Computed values

| Crystal | Case | Functional | Remark | Result |
|---|---|---|---|---|
| amorphous InGaZnO4 | O atom (neighbours Ga at 1.84 Å (which has 5 O), Zn at 2.05 Å (6 O), In at 2.09 Å (5 O)), non-defective cell, melt-quench realization 2, spectrum broadened by 1 eV, photon energies calibrated using the experimental ZnO peak | r2SCAN with half a core hole | such values missed their lab check; a learned potential made the glass | photon energy at which the O K-edge absorption cross section first reaches 0.25 Mb 531.51 eV; center of mass of the O K-edge XAS spectrum between 528 and 548 eV 538.84 eV; oxygen K-edge absorption peak energy (1st of 3 peaks) 534.7 eV; O K-edge photoabsorption peak location (no. 2 of 3) 540.1 eV; O K-edge absorption peak energy (3rd of 3 peaks) 542.4 eV |
| amorphous In-Ga-Zn oxide (In:Ga:Zn = 4:2:3) | O atom (neighbours Ga at 1.85 Å (which has 4 O), Zn at 2.09 Å (5 O), In at 2.11 Å (6 O), Ga at 2.32 Å (5 O)), defect-free, quenched sample 1, 1 eV broadening, energy scale calibrated to ZnO's measured peak | r2SCAN with a full core hole | such values missed their lab check; a learned potential made the glass | photon energy at which the O K-edge absorption cross section first reaches 0.25 Mb 532.18 eV; center of mass of the O K-edge XAS spectrum between 528 and 548 eV 538.53 eV; oxygen K-edge absorption peak energy (1st of 2 peaks) 533.7 eV; O K-edge photoabsorption peak location (no. 2 of 2) 540.9 eV |
| a-InGaO (In:Ga = 1:1) | O atom (neighbours In at 2.12 Å (which has 5 O), In at 2.17 Å (6 O), In at 2.20 Å (6 O), In at 2.30 Å (6 O)), non-defective cell, melt-quench realization 3, spectrum broadened by 1 eV, photon energies calibrated using the experimental ZnO peak | LAK with a full core hole on r2SCAN geometries | such values missed their lab check; a learned potential made the glass | photon energy at which the O K-edge absorption cross section first reaches 0.25 Mb 531.86 eV; center of mass of the O K-edge XAS spectrum between 528 and 548 eV 538.14 eV; oxygen K-edge absorption peak energy (1st of 3 peaks) 533.2 eV; O K-edge photoabsorption peak location (no. 2 of 3) 536.1 eV; O K-edge absorption peak energy (3rd of 3 peaks) 538.7 eV |
| a-In–Ga–Zn–O with cation ratio In:Ga:Zn = 5:1:3 | O atom (neighbours Ga at 1.85 Å (which has 4 O), In at 2.06 Å (4 O), In at 2.14 Å (5 O); 2.52 Å from the defect) at an O vacancy (charge 0; the missing O was bonded to 4 In; nearest metals In at 1.8 Å, In at 2.2 Å, In at 2.3 Å, In at 2.5 Å and In at 3.7 Å), spectral broadening 1 eV, measured ZnO peak used as the energy calibration standard | LAK with a full core hole on r2SCAN geometries | such values missed their lab check; a learned potential made the glass | photon energy at which the O K-edge absorption cross section first reaches 0.25 Mb 531.27 eV; center of mass of the O K-edge XAS spectrum between 528 and 548 eV 538.39 eV; oxygen K-edge absorption peak energy (1st of 3 peaks) 533.6 eV; O K-edge photoabsorption peak location (no. 2 of 3) 539.7 eV; O K-edge absorption peak energy (3rd of 3 peaks) 544.3 eV |
| a-In–Ga–Zn–O with cation ratio In:Ga:Zn = 1:1:4 | O atom (neighbours Ga at 1.89 Å (which has 4 O), Zn at 2.03 Å (4 O), Ga at 2.15 Å (5 O), In at 2.17 Å (5 O)), non-defective cell, melt-quench realization 3, spectrum broadened by 1 eV, photon energies calibrated using the experimental ZnO peak | LAK with a full core hole on r2SCAN geometries | such values missed their lab check; a learned potential made the glass | photon energy at which the O K-edge absorption cross section first reaches 0.25 Mb 532.31 eV; center of mass of the O K-edge XAS spectrum between 528 and 548 eV 538.73 eV; oxygen K-edge absorption peak energy (1st of 3 peaks) 534.7 eV; O K-edge photoabsorption peak location (no. 2 of 3) 540.2 eV; O K-edge absorption peak energy (3rd of 3 peaks) 544.3 eV |
| amorphous In2O3 | O atom (neighbours In at 2.10 Å (which has 5 O), In at 2.10 Å (5 O), In at 2.10 Å (5 O); 3.16 Å from the defect) at an O vacancy (charge +2; the missing O was bonded to 3 In; nearest metals In at 2.1 Å, In at 2.1 Å, In at 2.3 Å, In at 3.5 Å and In at 3.6 Å), 1 eV broadening, energy scale calibrated to ZnO's measured peak | r2SCAN with a full core hole | such values missed their lab check; a learned potential made the glass; includes a lasting rearrangement of the glass | photon energy at which the O K-edge absorption cross section first reaches 0.25 Mb 531.27 eV; center of mass of the O K-edge XAS spectrum between 528 and 548 eV 538.07 eV; oxygen K-edge absorption peak energy (1st of 2 peaks) 532.8 eV; O K-edge photoabsorption peak location (no. 2 of 2) 537.0 eV |
| a-In–Ga–Zn–O with cation ratio In:Ga:Zn = 1:1:2 | O atom (neighbours Ga at 1.91 Å (which has 5 O), Zn at 2.08 Å (4 O), Zn at 2.09 Å (4 O), In at 2.21 Å (6 O); 2.25 Å from the defect) at an O vacancy (charge +2; the missing O was bonded to 1 In, 1 Ga and 2 Zn; nearest metals Zn at 1.7 Å, In at 2.3 Å, Ga at 2.5 Å, Zn at 3.1 Å and Zn at 3.3 Å), spectral broadening 1 eV, measured ZnO peak used as the energy calibration standard | LAK with a full core hole on r2SCAN geometries | such values missed their lab check; a learned potential made the glass; includes a lasting rearrangement of the glass | photon energy at which the O K-edge absorption cross section first reaches 0.25 Mb 532.00 eV; center of mass of the O K-edge XAS spectrum between 528 and 548 eV 538.50 eV; oxygen K-edge absorption peak energy (1st of 4 peaks) 533.5 eV; O K-edge photoabsorption peak location (no. 2 of 4) 536.3 eV; O K-edge absorption peak energy (3rd of 4 peaks) 543.2 eV; position of the 4th of 4 absorption peaks at the O K edge 545.7 eV |
| a-In–Ga–Zn–O with cation ratio In:Ga:Zn = 3:1:1 | O atom (neighbours Ga at 1.87 Å (which has 4 O), In at 2.20 Å (5 O), In at 2.26 Å (3 O), In at 2.43 Å (6 O); 3.08 Å from the defect) at an O vacancy (charge 0; the missing O was bonded to 2 In and 1 Zn; nearest metals In at 1.3 Å, In at 2.2 Å, Zn at 2.8 Å, Ga at 3.2 Å and In at 3.5 Å), spectral broadening 1 eV, measured ZnO peak used as the energy calibration standard | r2SCAN with a full core hole | such values missed their lab check; a learned potential made the glass; includes a lasting rearrangement of the glass | photon energy at which the O K-edge absorption cross section first reaches 0.25 Mb 531.89 eV; center of mass of the O K-edge XAS spectrum between 528 and 548 eV 538.00 eV; oxygen K-edge absorption peak energy (1st of 3 peaks) 534.0 eV; O K-edge photoabsorption peak location (no. 2 of 3) 536.4 eV; O K-edge absorption peak energy (3rd of 3 peaks) 542.4 eV |
| a-In–Ga–Zn–O with cation ratio In:Ga:Zn = 10:1:1 | O atom (neighbours In at 2.17 Å (which has 6 O), In at 2.18 Å (5 O), In at 2.33 Å (7 O), In at 2.59 Å (6 O)), non-defective cell, melt-quench realization 2, spectrum broadened by 1 eV, photon energies calibrated using the experimental ZnO peak | r2SCAN with a full core hole | such values missed their lab check; a learned potential made the glass | photon energy at which the O K-edge absorption cross section first reaches 0.25 Mb 530.89 eV; center of mass of the O K-edge XAS spectrum between 528 and 548 eV 537.93 eV; oxygen K-edge absorption peak energy (1st of 3 peaks) 532.6 eV; O K-edge photoabsorption peak location (no. 2 of 3) 536.7 eV; O K-edge absorption peak energy (3rd of 3 peaks) 540.6 eV |
| a-InZnO (In:Zn = 1:1) | O atom (neighbours In at 2.07 Å (which has 5 O), Zn at 2.12 Å (4 O), In at 2.21 Å (6 O), In at 2.55 Å (5 O); 2.93 Å from the defect) at an O vacancy (charge +2; the missing O was bonded to 3 In; nearest metals In at 1.9 Å, In at 2.1 Å, In at 2.6 Å, Zn at 2.9 Å and Zn at 3.3 Å), spectral broadening 1 eV, measured ZnO peak used as the energy calibration standard | r2SCAN with half a core hole | such values missed their lab check; a learned potential made the glass | photon energy at which the O K-edge absorption cross section first reaches 0.25 Mb 530.80 eV; center of mass of the O K-edge XAS spectrum between 528 and 548 eV 537.86 eV; oxygen K-edge absorption peak energy (1st of 2 peaks) 533.9 eV; O K-edge photoabsorption peak location (no. 2 of 2) 536.7 eV |
| a-In–Ga–Zn–O with cation ratio In:Ga:Zn = 1:3:6 | O atom (neighbours Ga at 1.83 Å (which has 4 O), Zn at 2.05 Å (4 O), Zn at 2.20 Å (4 O), In at 2.24 Å (5 O); 3.28 Å from the defect) at an O vacancy (charge +2; the missing O was bonded to 1 Ga and 3 Zn; nearest metals Zn at 2.1 Å, Zn at 2.4 Å, Ga at 2.5 Å, Ga at 2.9 Å and Zn at 3.2 Å), spectral broadening 1 eV, measured ZnO peak used as the energy calibration standard | r2SCAN with a full core hole | such values missed their lab check; a learned potential made the glass; the structure isn't a minimum in HSE06; includes a lasting rearrangement of the glass | photon energy at which the O K-edge absorption cross section first reaches 0.25 Mb 532.09 eV; center of mass of the O K-edge XAS spectrum between 528 and 548 eV 538.31 eV; oxygen K-edge absorption peak energy (1st of 2 peaks) 533.6 eV; O K-edge photoabsorption peak location (no. 2 of 2) 536.5 eV |
| a-In–Ga–Zn–O with cation ratio In:Ga:Zn = 2:1:2 | O atom (neighbours Zn at 1.91 Å (which has 4 O), Zn at 2.08 Å (4 O), In at 2.09 Å (5 O), In at 2.22 Å (5 O)), non-defective cell, melt-quench realization 3, spectrum broadened by 1 eV, photon energies calibrated using the experimental ZnO peak | r2SCAN with half a core hole | such values missed their lab check; a learned potential made the glass | photon energy at which the O K-edge absorption cross section first reaches 0.25 Mb 531.70 eV; center of mass of the O K-edge XAS spectrum between 528 and 548 eV 538.94 eV; oxygen K-edge absorption peak energy (1st of 3 peaks) 534.3 eV; O K-edge photoabsorption peak location (no. 2 of 3) 537.4 eV; O K-edge absorption peak energy (3rd of 3 peaks) 542.2 eV |
| a-In–Ga–Zn–O with cation ratio In:Ga:Zn = 2:1:1 | O atom (of a hydroxyl; neighbours Zn at 2.01 Å (which has 4 O), In at 2.22 Å (6 O), In at 2.37 Å (7 O); H at 0.967 Å; 0.97 Å from the defect) at interstitial H (charge +1; as a hydroxyl; nearest metals Zn at 2.3 Å, In at 2.6 Å, In at 2.7 Å, In at 2.9 Å and In at 2.9 Å), spectral broadening 1 eV, measured ZnO peak used as the energy calibration standard | r2SCAN with half a core hole | such values missed their lab check; a learned potential made the glass | photon energy at which the O K-edge absorption cross section first reaches 0.25 Mb 533.84 eV; center of mass of the O K-edge XAS spectrum between 528 and 548 eV 540.07 eV; oxygen K-edge absorption peak energy (1st of 5 peaks) 535.7 eV; O K-edge photoabsorption peak location (no. 2 of 5) 537.0 eV; O K-edge absorption peak energy (3rd of 5 peaks) 539.9 eV; position of the 4th of 5 absorption peaks at the O K edge 541.7 eV |
| amorphous In-Ga-Zn oxide (In:Ga:Zn = 4:1:1) | O atom (neighbours Zn at 2.01 Å (which has 4 O), In at 2.16 Å (6 O), In at 2.17 Å (7 O), In at 2.44 Å (6 O)), defect-free, quenched sample 4, 1 eV broadening, energy scale calibrated to ZnO's measured peak | r2SCAN with half a core hole | such values missed their lab check; a learned potential made the glass | photon energy at which the O K-edge absorption cross section first reaches 0.25 Mb 531.20 eV; center of mass of the O K-edge XAS spectrum between 528 and 548 eV 538.54 eV; oxygen K-edge absorption peak energy (1st of 3 peaks) 533.2 eV; O K-edge photoabsorption peak location (no. 2 of 3) 539.2 eV; O K-edge absorption peak energy (3rd of 3 peaks) 544.6 eV |
| a-In–Ga–Zn–O with cation ratio In:Ga:Zn = 3:1:2 | O atom (neighbours Zn at 2.02 Å (which has 4 O), Ga at 2.10 Å (5 O), In at 2.22 Å (6 O), In at 2.24 Å (6 O)), non-defective cell, melt-quench realization 2, spectrum broadened by 1 eV, photon energies calibrated using the experimental ZnO peak | r2SCAN with half a core hole | such values missed their lab check; a learned potential made the glass | photon energy at which the O K-edge absorption cross section first reaches 0.25 Mb 531.71 eV; center of mass of the O K-edge XAS spectrum between 528 and 548 eV 538.32 eV; oxygen K-edge absorption peak energy (1st of 3 peaks) 533.3 eV; O K-edge photoabsorption peak location (no. 2 of 3) 537.1 eV; O K-edge absorption peak energy (3rd of 3 peaks) 540.4 eV |
| a-In–Ga–Zn–O with cation ratio In:Ga:Zn = 5:1:6 | O atom (neighbours Zn at 1.93 Å (which has 4 O), Zn at 1.96 Å (4 O), In at 2.09 Å (6 O)), non-defective cell, melt-quench realization 3, spectrum broadened by 1 eV, photon energies calibrated using the experimental ZnO peak | r2SCAN with half a core hole | such values missed their lab check; a learned potential made the glass | photon energy at which the O K-edge absorption cross section first reaches 0.25 Mb 531.30 eV; center of mass of the O K-edge XAS spectrum between 528 and 548 eV 538.64 eV; oxygen K-edge absorption peak energy (1st of 3 peaks) 533.6 eV; O K-edge photoabsorption peak location (no. 2 of 3) 537.4 eV; O K-edge absorption peak energy (3rd of 3 peaks) 540.6 eV |